reaction HCOOH* → HCO* + OH* on Mo(321) precovered with 1.2 PhEt per nm², 1.67 nm² cell, PhEt: ethylbenzene by RPBE//rev-vdW-DF2 (remark: any barrier to entering the layer is left out) → E_TS − E(gas-phase reactant) -0.54 eV
reaction Ru(C2H5)Cp(CO)2* → Ru(C2H5)(CO)2* + (Cp)* on Ru(10-15) precovered with 11.8 H per nm², lateral cell area: 1.69 nm² by RPBE//rev-vdW-DF2 (remark: the barrier may be too high, as the path starts above the reactants' lowest state; DFT didn't follow the whole path) → E_TS − E(gas-phase reactant) 1.88 eV